Calculated properties

compound	symmetry	case	theory	remark	result
amorphous SiO2	-	reaction Si-O + HF → Si-F + H-O of one molecule with one Si-O bond, at one 1.63 Å bond picked for a low transition state, with the attacked Si bonded to 4 O, and the leaving O to 2 Si at an angle of 125° to the bond	r2SCAN on r2SCAN+rVV10 geometries	the same calculation in r2SCAN+rVV10 missed its lab check on reaction energies; a learned potential made the glass	reaction energy ΔE referenced to the isolated molecule and the bare glass, negative if favorable -0.73 eV
fragmentation of a free LaH molecule into atomic lanthanum and the H⁻ anion upon electron capture	-	-	CCSD(T)//ωB97X-D3(BJ)	not checked against measurements; includes a large, rough spin-orbit shift; spin-contaminated; an atom's spin-orbit lowering may be too small	reaction threshold energy from thermochemistry at 0 K 1.89 eV
polar o-phase (Pca21) ZrO2 (111) film with 10 layers of metal ions and vacuum on both sides	-	polar axis [001], no adsorbates	r2SCAN+rVV10	the same calculation in HSE06 missed its lab check; the k-mesh can miss a band edge	depth of the bulk valence band maximum below the vacuum level of the positive polar face 5.76 eV; ionisation potential from the bulk valence band maximum at the negatively polarised face 9.06 eV
layer of CH3O adsorbed on the silicon-terminated (021) face of C49-TiSi2 (indexed with a < c < b)	-	periodic surface cell of 1.36 square nanometres	rev-vdW-DF2	the surface itself rearranges; may be far too high, as forms that rebuild the surface were set aside	work function at a coverage of 12.5 per nm² 2.52 eV; average QTAIM (Bader) charge per adsorbate at 12.5 nm⁻² -0.83 e
gas-phase dissociative ionization e⁻ + Ni(CO)3(CNMe) → Ni(CO)2(CNMe) + CO⁺ + 2 e⁻	-	CNMe: methyl isocyanide	r2SCAN-D4//ωB97X-D3(BJ)	not checked against measurements	reaction threshold energy from thermochemistry at 0 K 15.21 eV
amorphous Al2O3 film surface with an areal OH density of 7.2/nm²	-	reaction O-H* + SiMe2(nOct)(NMe2) → O-SiMe2(nOct)* + HNMe2 (SiMe2(nOct)(NMe2) = (dimethylamino)dimethyl(octyl)silane), 2.22 nm² periodic slab model	HSE06-D3(BJ)//r2SCAN+rVV10	r2SCAN+rVV10 missed its lab check on barriers; a lower path may exist; crowded by its periodic images; one patch of a glass that a learned potential made; the slab has a lower form	activation energy Ea referenced to the adsorbed state 1.17 eV
diamond-cubic Ge	Fd-3m	defect pair of substitutional arsenic and substitutional arsenic, at the measured lattice, charge 0, atom: As with 3 Ge at 2.42 Å, part of the defect	r2SCAN ΔSCF	such values missed their lab check; one k-point can split like atoms by about 0.3 eV	ΔEB(As 3d) relative to As_Ge (q = +1) -1.24 eV; initial-state As 3d binding-energy shift with respect to the As_Ge defect with charge +1 -1.16 eV; final-state relaxation contribution to the As 3d BE shift (reference: As on the Ge sublattice at charge +1) -0.08 eV
H-saturated 4H-SiC(000-1) with single-bilayer steps	-	reaction NH2(g) + H* → NH3(g) (abstraction by a radical) at a surface Si atom at a step's edge, 2.62 nm² simulation cell	r2SCAN+rVV10	not checked against measurements	reactant adsorption energy (negative if bound) -0.22 eV; E(separated products) − E(separated reactants) -0.92 eV; reaction energy excluding product desorption (separated reactants to adsorbed products) -1.16 eV; ΔE_des of the gaseous product 0.24 eV
amorphous In-Ga-Zn oxide (In:Ga:Zn = 2:1:3)	-	O atom (bonded to 2 In, 1 Ga and 1 Zn; 3.38 Å from the defect) at interstitial H (charge -1; as H on metal; nearest metals In at 1.7 Å, Ga at 2.6 Å, Zn at 2.7 Å, Ga at 2.8 Å and Zn at 3.1 Å)	LAK on r2SCAN geometries	such values missed their lab check; a learned potential made the glass; usually not the lowest form at this charge; includes a lasting rearrangement of the glass	C_Q(¹⁷O) 1.17 MHz
gaseous N,N'-diisopropylacetamidine (HiPr-amd)	-	C atom (bonded to 3 H and C; C-C 1.53 Å; one of 2 alike), isolated molecule	r2SCAN+rVV10	-	d(C–H) 1.09 Å
near-interface oxygen vacancy in a-Al2O3/a-InGaZnO4	-	layer: amorphous InGaZnO4, distance from interface 2: 3.9 Å, bonded atoms: 3 Ga + 1 Zn	TASK	one site in one model; one charge is only metastable; the glass itself may hold the carrier; not converged with the cell's size; an unsure charge correction; a lower structure may be missing; the same calculation in HSE06 missed its lab check	(+2/+1) charge transition level above the VBM of amorphous InGaZnO4 3.08 eV; (+2/0) charge transition level above the VBM of amorphous InGaZnO4 2.53 eV
C + Ba system (two neutral atoms in free space)	-	lowest-energy electronic state found	scalar-relativistic r2SCAN	-	ε_HOMO(R = 0.15 Å) -1.58 eV; ε_HOMO(R = 0.2 Å) -1.76 eV; ε_HOMO(R = 0.25 Å) -1.52 eV; ε_HOMO(R = 0.3 Å) -3.18 eV; ε_HOMO(R = 0.35 Å) -3.36 eV; ε_HOMO(R = 0.4 Å) -3.43 eV
amorphous phase of In-Ga-Zn-O with 2:1:2 cation stoichiometry	-	Ga atom (neighbours O at 1.83, 1.84 and 1.86 Å; nearest metal In at 3.04 Å; 1.63 Å from the defect) with the most spin in its sphere at an O vacancy (charge +1; the missing O was bonded to 2 Ga and 1 Zn; nearest metals Ga at 1.6 Å, Ga at 1.9 Å, Zn at 2.1 Å, Zn at 3.0 Å and In at 3.2 Å)	HSE06 on r2SCAN geometries	a learned potential made the glass; this form is never the stable one in HSE06	Ns↑ − Ns↓ in the atom's PAW sphere 0.052 electrons; np↑ − np↓ within the atomic PAW sphere 0.078 electrons; d component of the site-projected spin magnetisation (PAW sphere) 0.014 electrons
an isolated pair of neutral H and Ti atoms	-	lowest electronic state found, head-on collision, by centre-of-mass energy	scalar-relativistic r2SCAN	not checked against measurements	closest-approach distance at 300 eV 0.2785 Å; closest-approach distance at 1000 eV 0.1412 Å; closest-approach distance at 3000 eV 0.0678 Å
adsorbed SiH2I on Si-terminated tetragonal MoSi2(112)	-	-	rev-vdW-DF2	-	net Bader charge of the adsorbate -0.09 e; ΔΦ upon adsorption (1 adsorbate per 1.24 nm²) 0.13 eV; wavenumber of the stiffest harmonic adsorbate mode 2142 cm⁻¹
amorphous InGaZnO4 of low density (4.75 g/cm³)	-	O atom (bonded to 3 Ga; 3.99 Å from the defect) at an O vacancy holding one H (charge -1; as H on metal; the missing O was bonded to 1 In, 2 Ga and 1 Zn; nearest metals Ga at 1.9 Å, Ga at 2.2 Å, In at 2.3 Å, Ga at 2.9 Å and Zn at 3.0 Å)	LAK on r2SCAN geometries	such values missed their lab check; a learned potential made the glass; metals trap two of the electrons, and in HSE06 such forms are almost never as stable as charge +1	C_Q(¹⁷O) 4.75 MHz
gas-phase reaction Zn(iPr-amd)2 + H2O → Zn(OH)(iPr-amd) + HiPr-amd	-	iPr-amd: N,N'-diisopropylacetamidinato	r2SCAN-D4//PBE0-D3(BJ)	not checked against measurements	reaction enthalpy change, ΔH_rxn (298 K) 48.9 kJ mol⁻¹
gaseous ZrCpH	-	name: (cyclopentadienyl)hydridozirconium	B2GP-PLYP-D3(BJ)//ωB97X-D3(BJ)	not checked against measurements	IE_v 6.16 eV; ionization energy (adiabatic) 5.99 eV; EA_vert 0.37 eV
amorphous InZnO_x (In/Zn = 1/1)	-	O atom (bonded to 2 In and 2 Zn; 3.30 Å from the defect) (the lower in shift of 2 such) at interstitial H (charge -1; as a hydroxyl; nearest metals In at 2.3 Å, In at 2.7 Å, Zn at 2.8 Å, In at 2.8 Å and Zn at 3.0 Å)	r2SCAN	not checked against measurements; a learned potential made the glass; it may ionize in a larger cell; metals trap two of the electrons, and in HSE06 such forms are almost never as stable as charge +1; includes a lasting rearrangement of the glass; without the cell's charged background, about 0.2 eV higher per unit of positive charge; with the core hole its sign may differ	O 1s XPS binding energy shift (initial-state approximation) referenced to the mean of all O sites in the defect-free film -0.20 eV; initial-state contribution to the O 1s binding energy shift, referenced to the same atom with no defect present -0.05 eV
atomistic model 3 of SiO2 on the basal planes of 4H-SiC	-	added F atom (bonded to 1 Si at 1.60 Å; 0.9 Å into the amorphous SiO2 from the interface at the Si face (0001) of 4H-SiC) at a Si dangling bond (backed by three C) with added F (charge 0; 0.1 Å into the amorphous SiO2 from the interface at the Si face (0001) of 4H-SiC) in a stack	r2SCAN ΔSCF on HSE06 geometries	atoms' shifts narrowly missed their lab check; one small model of the interface	BE(F 1s) from the valence-band edge EV of 4H-SiC after calibration against a single measured line 684.70 eV
S substituting for Si at the coincidence interface of tetragonal MoSi2(110) with Ti(0001)	-	substituting on the most compressed Si site, one solute atom per 0.71 nm², matched at 4:9 surface cells, rotated by 0.1°, Ti strained by 2.8% and 2.5%	r2SCAN	not checked against measurements; an idealized interface, with no sites tried inside the Ti; a lower structure may exist; a lower, rearranged form isn't counted	energy change on moving the solute from a substitutional site in bulk MoSi2 to the segregation site -1.79 eV
aqueous half-reaction [Pd(OH)4(H2O)2] + 2 e⁻ ⇌ [Pd(OH)4]²⁻ + 2 H2O	-	-	PBE0-D3(BJ)/SMD//B3LYP-D4 with no outer waters and a literature proton hydration energy	the same calculation in ωB97M-V/SMD missed its lab check; the method's mean absolute error on like measurements is 0.38 V	standard reduction potential E° versus the standard hydrogen electrode 0.76 V
gas-phase reaction GeH3(NMe2) → GeH3 + NMe2	-	-	ωB97M-V//PBE0-D3(BJ)	not checked against measurements	bond strength as the dissociation enthalpy at T = 298 K 292.6 kJ mol⁻¹; reaction Gibbs free energy at 298 K and 1 bar 241 kJ mol⁻¹; reaction Gibbs free energy at 500 K and 1 bar 206 kJ mol⁻¹; reaction Gibbs free energy at 700 K and 1 bar 173 kJ mol⁻¹
amorphous Ga-Zn oxide (Ga:Zn = 5:1)	-	O atom (bonded to 3 Ga; 3.08 Å from the defect) at an O vacancy holding one H (charge +1; as H on metal; the missing O was bonded to 3 Ga; nearest metals Ga at 1.8 Å, Ga at 2.0 Å, Ga at 2.0 Å, Zn at 3.2 Å and Ga at 3.4 Å)	HSE06 on r2SCAN geometries	such values missed their lab check; a learned potential made the glass; includes a lasting rearrangement of the glass	C_Q(¹⁷O) 5.58 MHz
reaction Co(acac)* + H* → Co* + Hacac* on Al/Co-terminated CoAl(110)	-	Hacac: acetylacetone (enol), acac: acetylacetonate	rev-vdW-DF2	this method puts whole depositions too far uphill; the program warned about an electronic state	reaction energy with each species adsorbed separately 1.03 eV
amorphous InZnO_x (In/Zn = 1/3)	-	Zn atom (bonded to 4 O; 2.75 Å from the defect) at interstitial H (charge +1; as a hydroxyl; nearest metals Zn at 2.3 Å, In at 2.7 Å, Zn at 2.7 Å, Zn at 2.8 Å and In at 2.8 Å)	r2SCAN	such values missed their lab check; a learned potential made the glass	C_Q(⁶⁷Zn) 18.5 MHz; electric-field-gradient (EFG) asymmetry η 0.57
Si(111), with one H on each top Si atom	-	etch step (*Si)SiCl3 → *SiCl + SiCl2(g) (SiCl2 leaving), 1.15 nm² cell	ωB97M-V//r2SCAN+rVV10 with a CCSD(T) cluster correction	r2SCAN+rVV10 missed its lab check on desorption	ΔE_rxn including desorption of the products 1.93 eV; energy change on desorption of the gaseous product 0.26 eV
dissociation of gaseous GeH(CF3) into GeH and CF3	-	-	CCSD(T)//ωB97X-D3(BJ)	not checked against measurements	bond strength (BDE, 0 K) 2.70 eV
gaseous WOCl4(C2H4)⁺	-	doublet, rearranged, cation of: tetrachloro(ethylene)oxotungsten	ωB97X-D3(BJ)	-	least positive Hirshfeld spin population of any chlorine atom 0.00; highest Cl Hirshfeld spin population 0.17
gaseous IF7⁻	-	doublet, anion of: iodine heptafluoride	ωB97X-D3(BJ)	-	Hirshfeld charge on I 0.92 e; minimum Hirshfeld charge on a single F atom -0.31 e; max. Hirshfeld charge on one F atom -0.26 e; Hirshfeld ρs(I) 0.16; least positive Hirshfeld spin population of any fluorine atom 0.07; highest F Hirshfeld spin population 0.17
unrelaxed (coherent) Si0.75Ge0.25(001)-(2×1) layer with the in-plane lattice of Si, −1.0% strain, H-terminated surface	-	reaction Si3H8(g) + H* → SiH3* + Si2H6(g) (exchange with a surface group; the molecule's Si atom gives one of its own H atoms to the leaving group, and takes the surface's) at a surface Si atom, 2.36 nm² simulation cell	r2SCAN+rVV10	one random arrangement of the alloy	interatomic distance of the newly created Si-Si bond in the reaction product 2.33 Å; new Si-H bond length in the product 1.49 Å
HfWSi	Pnma	crystal structure from r2SCAN, cell edges b, a, c in order of increasing length	LAK	-	resistivity–mean free path product for transport along a, constant-λ approximation 16.7 ×10⁻¹⁶ Ω m²; ρ₀λ product along b (constant mean free path approximation) 29.3 ×10⁻¹⁶ Ω m²; ρλ along the c axis at constant λ 21.4 ×10⁻¹⁶ Ω m²; ρ0λ from the directionally averaged conductivity in the constant-mean-free-path approximation 21.3 ×10⁻¹⁶ Ω m²